Calculated properties

transition-state theory on optB88-vdW//r²SCAN+rVV10 run on amorphous Al2O3 surface bearing 7.2 OH groups per nm², reaction O-H* + Ru(EtCp)2 → O-Ru(EtCp)* + EtCpH (Ru(EtCp)2 = bis(ethylcyclopentadienyl)ruthenium) at a full inhibitor layer of ethanol (bound by EtOH + OH* → C2H5O* + H2O; 5.4 per nm²), at a gas pressure of 10 Pa, in a 1.11 nm² simulation cell (remark: not checked against measurements; a higher saddle may lie on the way; from a constrained structure, not a true saddle; one patch of a glass that a learned potential made; the slab has a lower form; with estimated vibrations) finished: log10 of the net turnover frequency in s⁻¹ at 150 °C, neglecting competing reactions = -43.4, log10 of the net turnover frequency in s⁻¹ at 250 °C, neglecting competing reactions = -35.6, log10 of the net turnover frequency in s⁻¹ at 350 °C, neglecting competing reactions = -30.3
rev-vdW-DF2 run on the reaction Ir(acac)(CO)2(g) → Ir(s) + 13/4 C(s) + 2 CO2(g) + 7/4 CH4(g), acac: acetylacetonate (remark: this method missed its lab check, putting depositions too far uphill) finished: electronic energy change of the reaction, ΔE = -2.57 eV, free energy change of the reaction at 200 °C, 1 bar of each gas = -4.21 eV, free energy change of the reaction at 300 °C, 1 bar of each gas = -4.52 eV, free energy change of the reaction at 400 °C, 1 bar of each gas = -4.82 eV
r²SCAN run on amorphous indium gallium zinc oxide with an atomic ratio of In:Ga:Zn = 1:3:2, O atom (bonded to 1 In, 1 Ga and 2 Zn; 3.30 Å from the defect) at interstitial H (charge -1; as a hydroxyl; nearest metals Ga at 2.4 Å, Ga at 2.5 Å, Zn at 2.6 Å, Zn at 2.7 Å and In at 2.8 Å) (remark: such values missed their lab check; a learned potential made the glass; metals trap two of the electrons, and in HSE06 such forms are almost never as stable as charge +1) finished: C_Q (e²qQ/h) of ¹⁷O = -2.09 MHz, quadrupole asymmetry parameter η = 0.65
HSE06-D3(BJ)//r²SCAN+rVV10 with a CCSD(T) cluster correction run on low-cristobalite SiO2(101) carrying 4.9 single silanol (≡Si–OH) sites per nm², etch step (*O)3SiH + HF(g) + H2O(g) → (*O)2SiHF + *OH + H2O(g) (HF breaking the Si-O back bond, with H2O as the proton's relay), 1.63 nm² surface cell (remark: not checked against measurements) finished: combined adsorption energy E_ads of both molecules in the pre-reaction complex (negative if favourable) = -1.20 eV, E(separated products) − E(separated reactants) = 0.09 eV, reaction energy before product desorption (relative to isolated reactants) = -0.37 eV
GGA-PBEsol run on the 180° domain wall on (21-30) in wurtzite MgS, an IDB* with a kink every 2½ cells, whose step moves those kinks, at +3% biaxial strain across the polar axis (remark: not checked against measurements) finished: areal energy density of the domain wall = 67.4 mJ/m², E_a for one-step motion of the whole domain wall, per unit area = 36.3 mJ/m², polarization jump across the domain wall = 91.9 μC/cm2
LAK on r²SCAN geometries run on amorphous Ga-Zn oxide (Ga:Zn = 1:2), Ga atom (neighbours O at 1.85, 1.86 and 1.87 Å; nearest metal Zn at 2.56 Å; 2.63 Å from the defect) with the most spin in its sphere at an O vacancy holding one H (charge 0; as H on metal; the missing O was bonded to 1 Ga and 2 Zn; nearest metals Zn at 1.4 Å, Zn at 2.0 Å, Ga at 2.6 Å, Ga at 3.2 Å and Zn at 3.5 Å) (remark: a learned potential made the glass; this form is never the stable one in HSE06) finished: N_s↑ − N_s↓ in the atom's PAW sphere = 0.075 electrons, p-orbital spin population in the atom's PAW sphere = 0.094 electrons, d contribution to the atomic spin moment inside the PAW sphere = 0.015 electrons
r²SCAN+rVV10 run on MoCl5 on the hydroxylated (-111) facet of monoclinic-phase ZrO2 bearing 4.5 bridging OH nm⁻², adsorbed as the whole molecule, 0.75 per square nanometre (remark: a bond of the surface opens) finished: shortest bond length between an Cl atom of the adsorbate and an Zr atom of the surface = 2.78 angstrom, shortest bond length between an Mo atom of the adsorbate and an O atom of the surface = 1.75 angstrom, closest H···Cl hydrogen-bonding contact, surface O-H as donor = 2.13 angstrom, largest Mo-Cl bond length change upon adsorption = 0.265 angstrom
CCSD(T)//PBE0-D3(BJ) run on the gas-phase reaction Zr(NHMe)(OMe)3 → Zr(OMe)3 + NHMe (remark: not checked against measurements) finished: reaction enthalpy for bond cleavage at 298 K = 375.3 kJ/mol
HSE06 on r²SCAN geometries run on a-InGaZnO4 (low density, 5.53 g/cc), O vacancy holding one H (charge 0; as H on metal; the missing O was bonded to 1 In, 1 Ga and 2 Zn; nearest metals Ga at 1.9 Å, Zn at 2.0 Å, In at 2.2 Å, Zn at 2.7 Å and Ga at 3.5 Å) (remark: not checked against measurements; a learned potential made the glass; it may ionize in a larger cell; this form is never the stable one in HSE06) finished: In, Ga and H hyperfine-induced ESR width (SD of the full spectrum about its centre) = 706.2 mT, root-mean-square width of the entire electron spin resonance spectrum arising from indium, gallium and hydrogen hyperfine interactions (neglecting the nucleus that broadens it most) = 21.5 mT, spin-density participation ratio normalised to a cell of about 170 atoms = 0.025
r²SCAN+rVV10 run on Si2H6 adsorbed on Si(100)-(2×1), with one Cl on each dimer atom, coverage 0.85 per nm², intact (remark: at best metastable, as a reacted form is lower in r2SCAN+rVV10) finished: deformation energy of the surface = 0.00 eV, adsorbate deformation energy = 0.00 eV, interaction energy between the distorted adsorbate and distorted surface = -0.23 eV, non-local dispersion part of the adsorption energy = -0.17 eV
TASK on r²SCAN geometries run on Si3Ge:B (P-4m2, [B] = 2.5×10²⁰ cm⁻³, 2.08% of Ge sites), ordered alloy, periodically repeated neutral dopants, lattice constants fixed at the undoped r2SCAN values, no SOC (remark: not checked against measurements) finished: Fermi level position below the valence band maximum = 0.162 eV, distance of the Fermi level below the bottom of the conduction band = 0.916 eV
r²SCAN+rVV10 run on 5-atom iron nucleus on the clean TiN(100) surface, most stable configuration found, no reaction with the surface (remark: this method missed its lab check; its magnetic state differs between methods) finished: E_b = [n E_adatom/slab − E_cluster/slab − (n − 1) E_slab]/n = 0.91 eV, detachment energy of one atom to an isolated adatom = 1.30 eV, formation energy per metal atom (reference: bulk metal) = 1.39 eV, cluster binding energy per atom with respect to atoms in vacuum (> 0 if bound) = 3.49 eV, dissociation energy into adsorbed 3-atom and 2-atom clusters = 2.50 eV
rev-vdW-DF2 run on bare Ru(0001), ordered monolayer of the phosphonic acid C8H19O3P (R-PO(OH)2 → RPO3H* + ½ H2, R = octyl), 4.54 molecules per nm², 2 per cell (remark: this kind of calculation missed its lab check; such changes were mostly too negative) finished: work function shift relative to the uncoated surface = -2.72 eV
ωB97M-V//ωB97X-D3(BJ) run on gas-phase ligand exchange MoH2Cp2 + Al(CH3)3 → MoH(CH3)Cp2 + AlH(CH3)2 finished: ratio of the Eckart tunneling-corrected to the uncorrected rate constant for the highest TS at 100 °C = 1.2, ratio of the Eckart tunneling-corrected to the uncorrected rate constant for the highest TS at 200 °C = 1.1, ratio of the Eckart tunneling-corrected to the uncorrected rate constant for the highest TS at 300 °C = 1.1, ratio of the Eckart tunneling-corrected to the uncorrected rate constant for the highest TS at 400 °C = 1.1
RPBE//rev-vdW-DF2 run on reaction Ir(MeCp)(cod)* → Ir(cyclo[CCH2CH2CHCHCH2CH2CH])(MeCp)* + H* on Ir(111), cod: 1,5-cyclooctadiene (remark: no saddle was found on the path) finished: peak energy of the proposed reaction pathway with respect to the gaseous reactant = 2.01 eV
scalar-relativistic r²SCAN run on an isolated pair of neutral P and Hf atoms, lowest electronic state found finished: energy separation of the two lowest-lying electronic configurations found at an internuclear distance of 1.2 Å = 0.02 eV, energy separation of the two lowest-lying electronic configurations found at an internuclear distance of 1.3 Å = 0.07 eV, energy separation of the two lowest-lying electronic configurations found at an internuclear distance of 1.4 Å = 0.11 eV, energy separation of the two lowest-lying electronic configurations found at an internuclear distance of 1.5 Å = 0.27 eV, energy separation of the two lowest-lying electronic configurations found at an internuclear distance of 1.6 Å = 0.62 eV
LAK on r²SCAN geometries run on heavily gallium-doped 3C-SiC (F-43m) with 0.926% carbon-site substitution (4.5×10²⁰ cm⁻³), periodically doped with neutral impurities, r2SCAN cell parameters from before doping, excluding SOC (remark: not checked against measurements) finished: CBM weight on Ga = 1.1 %, minority-spin CBM minus majority-spin CBM = 0.005 eV
PBE0-D3(BJ)//ωB97X-D3(BJ) run on the gas-phase ion-pair formation e⁻ + ZnEt(nBu) → Zn(nBu)⁺ + C2H5⁻ + e⁻ (remark: not checked against measurements) finished: thermochemical threshold at 0 K = 9.83 eV
r²SCAN-D4//ωB97X-D3(BJ) run on gaseous (COF)2, name: oxalyl fluoride (remark: this method's mean absolute error is over its lab check's limit) finished: vertical IP = 11.86 eV, adiabatic EA = 1.70 eV
LAK on r²SCAN geometries run on a-In-Ga-O (cation ratio In:Ga = 1:5), Ga atom (bonded to 5 O; 3.08 Å from the defect) at interstitial H (charge -1; as a hydroxyl; nearest metals Ga at 2.6 Å, Ga at 2.6 Å, In at 2.8 Å, Ga at 3.1 Å and Ga at 3.1 Å) (remark: such values missed their lab check; a learned potential made the glass; metals trap two of the electrons, and in HSE06 such forms are almost never as stable as charge +1) finished: ⁷¹Ga quadrupolar coupling constant C_Q = 17.2 MHz
r²SCAN+rVV10 run on HfCp2Cl2 adsorbed on W(110), with half a layer of O in threefold hollows (2×1), coverage 0.88 per nm², intact finished: shortest bond length between an Cl atom of the adsorbate and an W atom of the surface = 2.62 angstrom, shortest bond length between an Hf atom of the adsorbate and an O atom of the surface = 2.19 angstrom, largest Hf-Cl bond length change upon adsorption = 0.341 angstrom, largest Hf-C bond length change upon adsorption = 0.056 angstrom
PBEsol ΔSCF on r²SCAN+rVV10 geometries run on amorphous Si3N4 surface with 4.3 NH2 and 4.3 NH groups per nm², surface Si atom (bonded to 3 N, and to F of the adsorbate; 2.3 Å below the adsorbate-free surface's top heavy atom) beside reacted SiF4 (split into F3Si (on N) and F (on Si)), coverage 0.86 × 10¹⁴ cm⁻² (remark: its lab check passed, but had no case like this; one small patch, and a learned potential made the glass; the surface is metastable, as it has a lower form; other products may be lower) finished: Si 2p3/2 XPS peak position on a binding-energy scale zeroed at the adsorbate-free surface's vacuum level and calibrated with one measured line = 105.47 eV, Si 2p3/2 CLS relative to the substrate component = 0.36 eV
PBE0-D3(BJ)/SMD//B3LYP-D4 run on H3O⁺-assisted cleavage of the Ge–Si bond by HF in water for the GeH2(SiH3)-SiH3 cluster model of SiGe, 3 more waters included explicitly, 1 mol dm⁻³ etchant with its components already associated, proceeds directly with no adduct (remark: this method missed its lab check; the change with temperature is unreliable; ωB97M-V's barriers for Ge and SiGe are far above those from measured etch rates) finished: log10 k (Eyring, per bond, k in s⁻¹, 80 °C, 1 M preassociated etchant) = -24.5
LAK on r²SCAN geometries run on amorphous In-Ga-Zn oxide (In:Ga:Zn = 1:3:6), Ga atom (bonded to 4 O; 3.53 Å from the defect) at an O vacancy (charge 0; the missing O was bonded to 1 In, 1 Ga and 2 Zn; nearest metals Ga at 1.7 Å, Zn at 1.7 Å, Zn at 1.9 Å, In at 2.8 Å and Ga at 3.5 Å) (remark: such values missed their lab check; a learned potential made the glass) finished: ⁷¹Ga quadrupolar coupling constant C_Q = 20.7 MHz